{"compound": "CoAg₂I₄", "space_group": "I4̄2m, #121", "method": "HSE", "calculated minimum direct band gap [eV]": 2.96, "calculated band-gap energy (incl. SOC) [eV]": 2.67}
{"compound": "Mo₄Bi₂SrO₁₆", "space_group": "C2/c, #15", "method": "r²SCAN", "E(VB) − E(VB−1) [eV]": 0.00}
{"compound": "Ga₄ZnIr", "space_group": "I4/mcm, #140", "method": "r²SCAN", "mean Bader basin volume V_Bader of Ir [Å^3]": 20.9, "mean Bader basin volume V_Bader of Zn [Å^3]": 13.4, "mean Bader basin volume V_Bader of Ga [Å^3]": 16.0}
{"compound": "Ti₃SeBr₇", "space_group": "P3, #143", "method": "r2SCAN+U+rVV10", "μ_Ti [μB]": 0.88, "μ_Se [μB]": -0.03}
{"compound": "NiCa₂C₂", "space_group": "C2/c, #15", "method": "r²SCAN", "avg. Im ε_inter for λ from 800 to 2500 nm": 9.0}
{"compound": "C₅H₅Ag₂Cl₂NS", "space_group": "P2₁/c, #14", "method": "r2SCAN+rVV10", "b-axis hole mass mh,b [m₀]": 6.9, "hole effective mass at 15° from the normal to the bc plane [m₀]": 12, "m* of holes at 15° from the c-axis [m₀]": 19}
{"compound": "Ca₃NaSbO₆", "space_group": "R3̄c, #167", "method": "r²SCAN", "average Na Bader charge [e]": 0.85, "average Ca Bader charge [e]": 1.60, "average Sb Bader charge [e]": 2.96, "average O Bader charge [e]": -1.43}
{"compound": "Ca4SbAsI2", "space_group": "P2/m", "method": "r2SCAN+rVV10", "calculated band gap [eV]": 1.37}
{"compound": "Ni5Pt", "space_group": "Cmmm", "method": "r²SCAN", "avg. Im ε_inter for λ from 800 to 2500 nm": 35}
{"compound": "V₂HfBa₃O₉", "space_group": "C2, #5", "method": "HSE", "calculated band gap [eV]": 2.58}
{"compound": "Ir₆RuCo", "space_group": "P4/mmm, #123", "method": "r²SCAN", "bulk modulus K [GPa]": 343}
{"compound": "NiZr₃N", "space_group": "Cmcm, #63", "method": "r²SCAN", "interband ε2 at 0.5 eV": 42, "interband ε2 at 0.75 eV": 39, "interband ε2 at 1 eV": 29, "interband ε2 at 1.25 eV": 29, "interband ε2 at 1.5 eV": 28, "interband ε2 at 2 eV": 21}